When Mo(C6H6)(CO)(a) → Mo(CO)(a) + C6H6(a) on oxygen-precovered molybdenum (110) at 8.0 O nm⁻² (periodic surface cell of 1.12 square nanometres) is calculated with harmonic transition-state theory on rev-vdW-DF2 (remark: this method missed its lab check on clean surfaces' barriers; the layer rearranges into a higher form than its reference, and a lower one may exist; the barrier may be too high, as the path starts above the reactants' lowest state; only an estimate, as no saddle converged), the log10(k_f/s⁻¹) at 200 °C is -9.4, the log10(k_f/s⁻¹) at 300 °C is -5.5, the log10(k_f/s⁻¹) at 400 °C is -2.8 and the log10(k_rev/s⁻¹) at 300 °C, per site at unit coverages is -0.8. When decomposition of adsorbed CCHC(C)CO to adsorbed CCHCC and adsorbed CO on the Ru(10-11) surface is calculated with harmonic transition-state theory on rev-vdW-DF2 (remark: this method missed its lab check on barriers), the log10(k_f/s⁻¹) at 200 °C is 8.1, the log10(k_f/s⁻¹) at 300 °C is 9.1, the log10(k_f/s⁻¹) at 400 °C is 9.8 and the log10(k_rev/s⁻¹) at 300 °C, per site at unit coverages is 2.4. When the reaction Mo(NH2)F4* → Mo(HF)(NH)F3* on Mo/N-terminated β-Mo2N(001) is calculated with harmonic transition-state theory on r²SCAN+rVV10//rev-vdW-DF2 (remark: the same calculation in rev-vdW-DF2 missed its lab check on barriers; may include the slab's own magnetism), the log10(k_f/s⁻¹) at 200 °C is -3.0, the log10(k_f/s⁻¹) at 300 °C is -0.2, the log10(k_f/s⁻¹) at 400 °C is 1.8 and the log10(k_rev/s⁻¹) at 300 °C is 10.9. When the reaction CC(O)CHCO* → CHC(C)O* + CO* on Rh(211) is calculated with harmonic transition-state theory on rev-vdW-DF2 (remark: this method missed its lab check on barriers), the log10(k_f/s⁻¹) at 200 °C is 9.1, the log10(k_f/s⁻¹) at 300 °C is 10.0, the log10(k_f/s⁻¹) at 400 °C is 10.6 and the log10(k_rev/s⁻¹) at 300 °C, per site at unit coverages is 1.1. When CH3CH2C(a) → CH3CHC(a) + H(a) on the Si-terminated (111) face of NiSi2 is calculated with harmonic transition-state theory on optB88-vdW//rev-vdW-DF2 (remark: the same calculation in rev-vdW-DF2 missed its lab check on barriers), the log10(k_f/s⁻¹) at 200 °C is 5.5, the log10(k_f/s⁻¹) at 300 °C is 6.8, the log10(k_f/s⁻¹) at 400 °C is 7.8 and the log10(k_rev/s⁻¹) at 300 °C, per site at unit coverages is 5.8. We ran harmonic transition-state theory on r²SCAN+rVV10//rev-vdW-DF2 on the reaction Zn(C2H5)(acac)* → Zn(acac)* + C2H5* on Ir(111) (acac: acetylacetonate) (remark: the same calculation in rev-vdW-DF2 missed its lab check on barriers) and found that its log10(k_f/s⁻¹) at 200 °C is 11.7, its log10(k_f/s⁻¹) at 300 °C is 12.1, its log10(k_f/s⁻¹) at 400 °C is 12.3, its log10(k_rev/s⁻¹) at 300 °C, per site at unit coverages is 10.2 and its log10 of the probability of reaction per surface impingement from the gas at 300 °C is 0.0. When the reaction Ni(iPr-amd)2* → Ni(CH3CH(CH2)NC(CH3)NCH(CH3)CH3)(iPr-amd)* + H* on Al/Ni-terminated NiAl(110) precovered with 2.4 CH3 per nm² (1.64 nm² cell, iPr-amd: N,N'-diisopropylacetamidinate) is calculated with harmonic transition-state theory on RPBE//rev-vdW-DF2 (remark: may be too fast, as any rise to the separated fragments isn't counted; the reactant is unbound in this method, so this means little), the log10(k_f/s⁻¹) at 200 °C is -1.1, the log10(k_f/s⁻¹) at 300 °C is 1.4 and the log10(k_f/s⁻¹) at 400 °C is 3.1. We ran harmonic transition-state theory on optB88-vdW//rev-vdW-DF2 on the reaction Ti(Cp)* → Ti(cyclo[CCHCHCHCH])* + H* on Si-terminated TiSi(210) (axes b < c < a) (remark: the same calculation in rev-vdW-DF2 missed its lab check on barriers; the barrier may be too low, as DFT didn't follow the whole path) and found that its log10(k_f/s⁻¹) at 200 °C is 2.7, its log10(k_f/s⁻¹) at 300 °C is 4.4, its log10(k_f/s⁻¹) at 400 °C is 5.6 and its log10(k_rev/s⁻¹) at 300 °C, per site at unit coverages is 6.6. We ran harmonic transition-state theory on rev-vdW-DF2 on the elementary step C2H4* + * → CH2CH* + H* on Cu(111) (remark: this method missed its lab check on barriers) and found that its log10(k_f/s⁻¹) at 200 °C is -0.5, its log10(k_f/s⁻¹) at 300 °C is 1.8, its log10(k_f/s⁻¹) at 400 °C is 3.4, its log10(k_rev/s⁻¹) at 300 °C, per site at unit coverages is 7.2 and its log10 of the probability of reaction per surface impingement from the gas at 300 °C is -10.4. When the reaction CoCp(CO)* → Co(Cp)* + CO* on Si-terminated CoSi2(111) is calculated with harmonic transition-state theory on optB88-vdW//rev-vdW-DF2 (remark: the same calculation in rev-vdW-DF2 missed its lab check on barriers), the log10(k_f/s⁻¹) at 200 °C is 8.2, the log10(k_f/s⁻¹) at 300 °C is 9.1, the log10(k_f/s⁻¹) at 400 °C is 9.8 and the log10(k_rev/s⁻¹) at 300 °C, per site at unit coverages is 1.4. We ran harmonic transition-state theory on optB88-vdW//rev-vdW-DF2 on the reaction Ru(tmm)(CO)2* → Ru(CO)2* + tmm* on Al-terminated RuAl(100) (tmm: trimethylenemethane) (remark: the same calculation in rev-vdW-DF2 missed its lab check on barriers; a bond is so stretched that an adsorbate may be little more than its pieces) and found that its log10(k_f/s⁻¹) at 200 °C is 9.9, its log10(k_f/s⁻¹) at 300 °C is 10.5 and its log10(k_f/s⁻¹) at 400 °C is 10.9. We ran harmonic transition-state theory on r²SCAN+rVV10//rev-vdW-DF2 on RhF4(a) → RhF3(a) + F(a) on RhAl(110)-Al/Rh (remark: the same calculation in rev-vdW-DF2 missed its lab check on barriers; further bonds break past the saddle) and found that its log10(k_f/s⁻¹) at 200 °C is 7.4, its log10(k_f/s⁻¹) at 300 °C is 8.7, its log10(k_f/s⁻¹) at 400 °C is 9.7 and its log10(k_rev/s⁻¹) at 300 °C, per site at unit coverages is 13.1. We ran harmonic transition-state theory on rev-vdW-DF2 on CHCNH2(a) → CCNH2(a) + H(a) on NiSi(111)-Ni/Si (remark: this method missed its lab check on barriers) and found that its log10(k_f/s⁻¹) at 200 °C is -4.5, its log10(k_f/s⁻¹) at 300 °C is -1.4, its log10(k_f/s⁻¹) at 400 °C is 0.8, its log10(k_rev/s⁻¹) at 300 °C, per site at unit coverages is 0.8 and its log10 of the probability of reaction per surface impingement from the gas at 300 °C is 0.0. We ran harmonic transition-state theory on r²SCAN+rVV10//rev-vdW-DF2 on the dissociation of adsorbed BH into adsorbed B and H on W(110) (remark: the same calculation in rev-vdW-DF2 missed its lab check on barriers) and found that its log10(k_f/s⁻¹) at 200 °C is 8.7, its log10(k_f/s⁻¹) at 300 °C is 9.4, its log10(k_f/s⁻¹) at 400 °C is 9.9 and its log10(k_rev/s⁻¹) at 300 °C, per site at unit coverages is 8.3. We ran harmonic transition-state theory on optB88-vdW//rev-vdW-DF2 on the decomposition of the SiBr adsorbate to Br and Si adatoms on silicon-terminated tetragonal MoSi2(112) (remark: the same calculation in rev-vdW-DF2 missed its lab check on barriers; the surface itself rearranges) and found that its log10(k_f/s⁻¹) at 200 °C is 10.6, its log10(k_f/s⁻¹) at 300 °C is 10.9 and its log10(k_f/s⁻¹) at 400 °C is 11.1. When the elementary step *HI + *O → *OH + *I on the Si-terminated (011) surface of IrSi (lattice parameters b < a < c) is calculated with harmonic transition-state theory on RPBE//rev-vdW-DF2, the log10(k_f/s⁻¹) at 200 °C, per site at unit coverages is 11.4, the log10(k_f/s⁻¹) at 300 °C, per site at unit coverages is 11.7, the log10(k_f/s⁻¹) at 400 °C, per site at unit coverages is 11.8 and the log10(k_rev/s⁻¹) at 300 °C, per site at unit coverages is -10.4. When the CH3NCH* fragmentation step giving CH3N* + CH* on a CoAl(110) slab with an Al/Co mixed termination is calculated with harmonic transition-state theory on r²SCAN+rVV10//rev-vdW-DF2 (remark: the same calculation in rev-vdW-DF2 missed its lab check on barriers; the slab's lower magnetic state isn't used), the log10(k_f/s⁻¹) at 200 °C is 2.0, the log10(k_f/s⁻¹) at 300 °C is 4.0, the log10(k_f/s⁻¹) at 400 °C is 5.4 and the log10(k_rev/s⁻¹) at 300 °C, per site at unit coverages is 1.4. When the elementary step CH2C(ads) → CH2(ads) + C(ads) on tetragonal WSi2(112) with Si termination is calculated with harmonic transition-state theory on RPBE//rev-vdW-DF2 (remark: the surface itself rearranges; the saddle has no imaginary mode on a rigid slab; the saddle is mainly another motion than the bond's breaking), the log10(k_f/s⁻¹) at 200 °C is 0.9, the log10(k_f/s⁻¹) at 300 °C is 3.0, the log10(k_f/s⁻¹) at 400 °C is 4.5 and the log10(k_rev/s⁻¹) at 300 °C, per site at unit coverages is 7.8. When the reaction AlH(CH3)I* → AlH(CH3)* + I* on Al-terminated Al3Ta(110) is calculated with harmonic transition-state theory on r²SCAN+rVV10//rev-vdW-DF2 (remark: the same calculation in rev-vdW-DF2 missed its lab check on barriers), the log10(k_f/s⁻¹) at 200 °C is 7.9, the log10(k_f/s⁻¹) at 300 °C is 8.7, the log10(k_f/s⁻¹) at 400 °C is 9.2, the log10(k_rev/s⁻¹) at 300 °C, per site at unit coverages is 11.2 and the log10 of the probability of reaction per surface impingement from the gas at 300 °C is 0.0. When the splitting of surface-bound SiBrI into surface-bound SiBr and one iodine adatom on the silicon/titanium-terminated (131) face of C54 TiSi2 (a-axis shortest, c-axis longest) is calculated with harmonic transition-state theory on optB88-vdW//rev-vdW-DF2 (remark: the same calculation in rev-vdW-DF2 missed its lab check on barriers; a bond is so stretched that an adsorbate may be little more than its pieces; a lower path, on which other bonds change too, may exist; the barrier may be far too high, as the path may not begin at the reactant's lowest pose; the path may not begin at the reactant's pose), the log10(k_f/s⁻¹) at 200 °C is 2.0, the log10(k_f/s⁻¹) at 300 °C is 4.0 and the log10(k_f/s⁻¹) at 400 °C is 5.3. We ran harmonic transition-state theory on RPBE//rev-vdW-DF2 on the CH3CH* fragmentation step giving CH3* + CH* on a θ-CuAl2(001) slab terminated by Al and found that its log10(k_f/s⁻¹) at 200 °C is -3.7, its log10(k_f/s⁻¹) at 300 °C is -0.7, its log10(k_f/s⁻¹) at 400 °C is 1.4 and its log10(k_rev/s⁻¹) at 300 °C, per site at unit coverages is -3.9. We ran harmonic transition-state theory on RPBE//rev-vdW-DF2 on CO2(a) → CO(a) + O(a) on the Si-terminated (10-12) face of NbSi2 (remark: the surface itself rearranges; the reactant is unbound in this method, so this means little) and found that its log10(k_f/s⁻¹) at 200 °C is 9.5, its log10(k_f/s⁻¹) at 300 °C is 10.1 and its log10(k_f/s⁻¹) at 400 °C is 10.5.